First-principles data

Task: estimate the PBEsol result for LaScZn4 (F-43m).
Answer: lattice constant a 7.586 Å

Task: estimate the r2SCAN result for an aluminum-for-palladium substitution (site 3 of 3) in vysotskite (PdS) (1 in 16).
Answer: lattice constant a 6.476 Å, lattice constant c 6.655 Å, mean distance from the doped site to its 4 nearest neighbours 2.397 Å and change in volume per atom 0.357 %

Q: What does r2SCAN give for an antimony-for-silicon substitution in ordered Si0.25Ge0.75C (Cm, No. 8) (16.7% Sb)?
A: The lattice constant a is 11.89 Å, the lattice constant b is 3.226 Å, the lattice constant c is 5.543 Å, the mean distance from the doped site to its 4 nearest neighbours is 2.131 Å and the change in volume per atom is 2.186 %.

Q: What does r2SCAN give for Sr3YPd8 (Cm, No. 8)?
A: The lattice constant a is 9.563 Å, the lattice constant b is 5.521 Å and the lattice constant c is 9.562 Å.